CaNb3O6 (calcium niobium oxide) (P6_322), (10-13) facet by r2SCAN => surface energy 1.32 J/m²
Ac3Cu4Si4 (Immm), (015) surface by r2SCAN => surface energy 1.11 J/m²
In1 Mo3 Re3 Se2 Te6 (10-11) surface (R3) by r²SCAN+rVV10 => surface energy 0.43 J/m²
NaTi2N3 (sodium titanium nitride) (P-3m1), (01-13) facet by r2SCAN => surface energy 1.19 J/m²
Hf1 In1 Li1 S6 Zr1 (10-1) surface (C2/c) by r²SCAN+rVV10 (remark: may be polar) => surface energy 0.68 J/m²
Co-Ni compound CoNi (Pmma), (111) facet by r2SCAN => surface energy 2.52 J/m²
Ni(BF4)F (I-4), (314) surface by r²SCAN+U+rVV10 => surface energy 0.48 J/m²
Fe5AlB4 (iron aluminum boride) (Pmmm), (041) facet by r2SCAN => surface energy 2.37 J/m²